Crystal  Theory  Result
palladium (100) surface with successive layers of MgO, NiO and MgO at +1.5% strain  VASP (PBE+U)  work function Φ 3.32 eV; ordering energy E_ord 71.1 meV; film force per unit width -12.6 N/m; work of separation 0.715 J/m^2
−0.5%-strained Os/Co2/Re1/Ag1 multilayer  Quantum ESPRESSO (ultrasoft)  work function Φ 4.86 eV; ideal work of separation of the cap layer 6.22 J/m^2
Ag(100)|NiO|NiO at +1.5% strain  VASP (PBE+U)  work function Φ 3.53 eV; ordering energy E_ord 40.3 meV; work of separation 0.447 J/m^2
Mo(100)|CaO|MgO|MnO at −1% strain  VASP (PBE+U)  work function Φ 2.66 eV; ordering energy E_ord 21.4 meV; film force per unit width -6.84 N/m; work of separation 1.57 J/m^2